Computed values

Formula; Symmetry; Method; Mean atomic volume [A^3/atom]
AgMnF6; P-1; r2SCAN+U; 12.7
InCdAsS; R3m; r²SCAN; 27.0
BiAu2Pd3; P-3m1; r²SCAN; 17.5
Ru2In2O7; Fd-3m; r²SCAN; 11.3
Sn3Co2Se3; R-3; r²SCAN; 20.8
ScGaO3; P63cm; r²SCAN; 10.9
InNi2Sc6; Immm; r²SCAN; 20.5
Si7C; P-43m; r²SCAN; 17.3
InAsTe; Pnma; r2SCAN+rVV10; 30.2
Mg3Cs2Te4; Ibam; r2SCAN+rVV10; 37.4
BeRbAs; P6_3/mmc; r2SCAN+rVV10; 24.1
Rb3Ag3Bi2; R-3m; r2SCAN+rVV10; 33.8